tetragonal CuFeHf4 (P4/mmm) was studied in r²SCAN, where its shear modulus equals 54.3 GPa, its Young's modulus equals 142 GPa, its Poisson ratio equals 0.31, its density equals 12.7 g/cm³, its hydrostatic bulk modulus equals 124 GPa and its universal anisotropy index equals 0.12.

orthorhombic BiInTi (Fddd) was studied in r²SCAN, where its plasma frequency equals 2.60 eV, its rms Fermi velocity equals 3.05 ×10⁵ m/s, its resistivity times mean free path equals 24.3 ×10⁻¹⁶ Ω m², its lowest plasma frequency equals 2.08 eV, its highest plasma frequency equals 2.90 eV and its resistivity times mean free path along best axis equals 19.4 ×10⁻¹⁶ Ω m².

Within r²SCAN, Mg5RhAu2In2 (P4/mbm) is found to have an interband ε2 (0.5 eV) of 142, an interband ε2 (0.75 eV) of 75, an interband ε2 (1 eV) of 47, an interband ε2 (1.25 eV) of 28, an interband ε2 (1.5 eV) of 21 and an interband ε2 (2 eV) of 17.

Within r²SCAN, tetragonal In5PtY (P4/mmm) is found to have an interband ε2 (0.5 eV) of 43, an interband ε2 (0.75 eV) of 36, an interband ε2 (1 eV) of 29, an interband ε2 (1.25 eV) of 27, an interband ε2 (1.5 eV) of 25 and an interband ε2 (2 eV) of 28.

orthorhombic CuHf2LaP4 (Cmcm) was studied in r²SCAN, where its quadrupole coupling size (Hf) equals 129 MHz, its highest NQR line (Hf) equals 26.7 MHz, its field gradient Vzz (Cu) equals 1.79 ×10²¹ V/m², its field gradient's asymmetry (Cu) equals 0.99, its quadrupole coupling size (Cu) equals 9.54 MHz and its highest NQR line (Cu) equals 5.50 MHz.

Within r²SCAN+rVV10, rhombohedral NpAc3Na4S8 (R-3m) is found to have an electron mass (in the ab plane) of 0.49 m_e and an electron mass (along c) of 0.77 m_e.

monoclinic NbTiYO6 (P2_1/c) was studied in r²SCAN, where its mean Bader basin volume (Y) equals 11.9 Å³, its mean Bader basin volume (Ti) equals 7.2 Å³, its mean Bader basin volume (Nb) equals 9.1 Å³ and its mean Bader basin volume (O) equals 12.9 Å³.

orthorhombic Zr4HfSc3 (Pmn2_1) was studied in r²SCAN, where its field gradient Vzz (Hf) equals 14.1 ×10²¹ V/m², its field gradient's asymmetry (Hf) equals 0.30, its quadrupole coupling size (Hf) equals 1146 MHz and its highest NQR line (Hf) equals 243 MHz.

The 193Ir Mössbauer spectrum of trigonal IrSrTeO6 (P312) was studied in r²SCAN, where its isomer shift against Ir metal (Ir) equals -0.96 mm/s.

monoclinic CuSc8Te3 (Pm) was studied in r²SCAN, where its net spin moment (with spin-orbit coupling) equals 0.08 μB per formula unit.

CoPt3 (P-6m2) was studied in r²SCAN, where its resistivity times mean free path along worst axis equals 9.94 ×10⁻¹⁶ Ω m² and its spin polarisation of current equals 9 %.

orthorhombic OsCe3 (Pnma) was studied in r²SCAN, where its site moments (Os) equals -0.12 μB.

tetragonal Au2RhMn (P4/mmm) was studied in r²SCAN, where its colour CIELAB (L*) equals 82, its colour CIELAB (a*) equals -3, its colour CIELAB (b*) equals 2 and its colour CIELAB (C*) equals 4.

Nb2V3As2 (C2/m) was studied in r²SCAN, where its quadrupole coupling size (As) equals 37.0 MHz and its highest NQR line (As) equals 18.7 MHz.

Within r²SCAN, tetragonal Fe7Mn (I4/mmm) is found to have a reflectance (450 nm) of 46 %, a reflectance (550 nm) of 49 %, a reflectance (633 nm) of 49 % and a reflectance (650 nm) of 49 %.

Within r²SCAN, trigonal Rb3AmP2O8 (P-3m1) is found to have a sizes of spin moments (with spin-orbit coupling, Am) of 5.25 μB.